Relaxed structures from a DFT study of the aqueous half-reaction [WOCl(OH)3(H2O)]⁻ + e⁻ ⇌ [WCl(OH)5]²⁻

They can include metastable forms and fragments. Learned potentials proposed many of the starting structures.

A dissolved species (1 Cl, 5 H, 5 O and 1 W atoms, charge -2, triplet), relaxed in B3LYP-D4 in a continuum of water:
12
pbc="F F F"
W -0.081 0.017 0.005
Cl -1.492 0.278 -2.062
O 1.061 -0.15 1.721
O -1.597 0.68 1.184
O 1.504 -0.652 -1.075
O -0.727 -1.897 0.246
O 0.574 1.932 -0.232
H 0.197 2.37 -1.01
H 1.337 -0.721 -2.027
H 1.97 -0.42 1.524
H -2.412 0.888 0.703
H -0.334 -2.324 1.023

A dissolved species (1 Cl, 5 H, 5 O and 1 W atoms, charge -2, triplet), relaxed in B3LYP-D4 in a continuum of water:
12
pbc="F F F"
W 0.023 0.058 0.106
Cl -1.477 -1.607 -1.033
O 0.072 -1.086 1.785
O 1.68 -0.889 -0.598
O -1.592 1.056 0.838
O 1.237 1.425 1.075
O 0.024 1.256 -1.538
H -0.455 -1.897 1.722
H 1.483 -1.655 -1.157
H -2.441 0.663 0.585
H 1.933 1.772 0.497
H -0.487 0.903 -2.282

A dissolved species (1 Cl, 5 H, 5 O and 1 W atoms, charge -2, triplet), relaxed in B3LYP-D4 in a continuum of water:
12
pbc="F F F"
W -0.005 -0.07 -0.1
Cl 0.587 2.212 0.773
O -0.902 -0.576 1.651
O 0.866 0.336 -1.889
O 1.757 -0.82 0.594
O -1.782 0.633 -0.804
O -0.478 -1.937 -0.856
H -0.865 0.113 2.332
H 1.253 1.223 -1.952
H 2.303 -0.16 1.047
H -1.919 1.576 -0.629
H -0.814 -2.531 -0.168

A dissolved species (1 Cl, 3 H, 4 O and 1 W atoms, charge -2, singlet), relaxed in B3LYP-D4 in a continuum of water:
9
pbc="F F F"
W -0.36 -0.197 0.228
Cl 1.297 -0.034 2.097
O -0.796 -0.137 -1.778
O -1.882 -0.575 1.021
O 0.789 -1.788 -0.344
O 0.007 1.78 -0.121
H -0.981 0.773 -2.064
H 1.434 -2.011 0.348
H 0.49 2.19 0.613

A dissolved species (1 Cl, 1 H, 3 O and 1 W atoms, charge -2, singlet), relaxed in B3LYP-D4 in a continuum of water:
6
pbc="F F F"
W -0.392 0.236 0.477
Cl -0.626 -1.188 -1.752
O 1.504 -0.067 -0.073
O -0.048 0.7 2.142
O -2.08 0.716 0.18
H 1.642 -0.398 -0.974

A dissolved species (1 Cl, 1 H, 3 O and 1 W atoms, charge -2, singlet), relaxed in B3LYP-D4 in a continuum of water:
6
pbc="F F F"
W 0.417 -0.123 0.329
Cl 1.318 1.061 -1.788
O -1.239 0.029 -0.806
O 1.578 0.779 1.329
O -0.024 -1.562 1.257
H -2.05 -0.183 -0.321

A dissolved species (1 Cl, 5 H, 5 O and 1 W atoms, charge -2, singlet), relaxed in B3LYP-D4 in a continuum of water:
12
pbc="F F F"
W -0.021 0.011 0.13
Cl 0.328 -0.938 -2.289
O -1.792 1.076 0.032
O 1.89 -0.761 0.398
O 0.853 1.659 -0.516
O -0.261 0.483 2.063
O -0.874 -1.74 0.383
H -2.173 1.166 -0.851
H -1.123 0.925 2.192
H 1.795 1.572 -0.723
H 2.232 -1.107 -0.445
H -0.853 -2.345 -0.373

A dissolved species (1 Cl, 5 H, 5 O and 1 W atoms, charge -2, singlet), relaxed in B3LYP-D4 in a continuum of water:
12
pbc="F F F"
W 0.043 -0.147 0.125
Cl 2.098 1.007 -1.024
O 1.489 -0.832 1.426
O -1.406 -1.273 0.932
O -0.07 1.43 1.309
O -1.622 0.625 -0.864
O 0.389 -1.487 -1.269
H 2.348 -0.416 1.234
H -2.26 -1.075 0.502
H -0.678 2.12 1.007
H -1.437 1.339 -1.489
H 1.107 -1.29 -1.888

A dissolved species (1 Cl, 5 H, 5 O and 1 W atoms, charge -2, triplet), relaxed in B3LYP-D4 in a continuum of water:
12
pbc="F F F"
W 0.071 0.02 0.098
Cl -1.476 -1.617 -1.018
O 0.117 -1.106 1.788
O 1.689 -0.985 -0.62
O -1.521 1.059 0.829
O 1.345 1.343 1.048
O 0.092 1.221 -1.541
H -0.421 -1.91 1.747
H 1.454 -1.759 -1.153
H -2.375 0.681 0.57
H 1.488 2.145 0.524
H -0.462 0.909 -2.272

A dissolved species with 12 outer waters (1 Cl, 29 H, 17 O and 1 W atoms, charge -2, triplet), relaxed in B3LYP-D4 in a continuum of water:
48
pbc="F F F"
W -0.722 2.215 0.99
Cl -3.026 1.209 1.056
O -0.24 1.155 2.644
O 0.013 0.789 -0.226
O -1.419 3.767 2.137
O 1.173 3.074 1.008
O -1.156 3.337 -0.671
H -0.896 0.478 2.872
H -0.648 0.248 -0.695
H -2.381 3.776 2.244
H 1.844 2.494 1.418
H -1.724 2.885 -1.324
O 0.85 -4.685 0.241
H 1.07 -5.441 0.808
H 1.636 -4.553 -0.314
O 0.103 -2.341 1.53
H -0.002 -2.497 2.481
H 0.387 -3.208 1.156
O 0.674 5.513 1.915
H 1.061 4.65 1.587
H -0.216 5.179 2.169
O 0.457 -2.421 -2.457
H 0.53 -2.833 -3.333
H 0.304 -3.162 -1.847
O 2.702 -0.976 -1.673
H 1.932 -1.506 -1.985
H 3.478 -1.432 -2.03
O 3.152 1.32 2.174
H 2.953 0.432 1.779
H 4.038 1.54 1.85
O -2.555 1.715 -2.65
H -2.121 1.862 -3.504
H -2.279 0.808 -2.382
O -1.814 -0.847 -1.894
H -1.033 -1.34 -2.224
H -2.127 -1.388 -1.128
O -2.404 -2.503 0.22
H -2.233 -3.368 -0.22
H -1.589 -2.353 0.748
O -1.654 -4.917 -0.977
H -0.733 -4.904 -0.632
H -1.564 -4.83 -1.939
O 2.623 -1.131 1.098
H 1.721 -1.472 1.289
H 2.662 -1.068 0.115
O -0.286 5.877 -0.76
H 0.096 5.911 0.143
H -0.638 4.946 -0.81

A dissolved species with 12 outer waters (1 Cl, 29 H, 17 O and 1 W atoms, charge -2, triplet), relaxed in B3LYP-D4 in a continuum of water:
48
pbc="F F F"
W -0.529 0.118 0.132
Cl -2.39 -1.119 -1.136
O -1.35 -0.688 1.904
O 0.553 -1.541 -0.236
O -1.797 1.673 0.147
O 0.802 1.032 1.275
O 0.378 0.955 -1.586
H -1.83 -1.508 1.715
H 0.201 -2.385 0.131
H -2.52 1.592 0.798
H 1.294 1.731 0.793
H 0.95 0.303 -2.022
O 0.469 -4.12 3.332
H 1.398 -4.389 3.401
H 0.464 -3.146 3.55
O -2.001 3.602 -1.678
H -1.971 2.892 -0.976
H -1.691 3.133 -2.482
O -0.39 -3.977 0.74
H 0.006 -4.703 0.235
H -0.05 -4.09 1.664
O 2.655 -0.36 2.676
H 2.959 -0.972 1.969
H 2.003 0.213 2.196
O 0.096 5.072 -0.752
H 0.335 5.728 -1.424
H -0.682 4.584 -1.134
O 0.367 -1.474 3.813
H 1.234 -1.13 3.496
H -0.281 -1.158 3.118
O -0.893 1.899 -3.655
H -0.238 2.34 -4.217
H -0.375 1.566 -2.849
O 1.241 -1.79 -2.883
H 0.975 -1.777 -1.93
H 0.434 -1.512 -3.365
O -1.206 -0.884 -4.086
H -1.659 -1.031 -3.229
H -1.101 0.093 -4.111
O -3.392 0.935 2.496
H -2.617 0.314 2.37
H -3.125 1.526 3.215
O 1.911 2.924 -0.606
H 1.328 3.716 -0.633
H 1.383 2.223 -1.079
O 3.163 -1.859 0.365
H 2.211 -1.735 0.101
H 3.277 -2.818 0.435
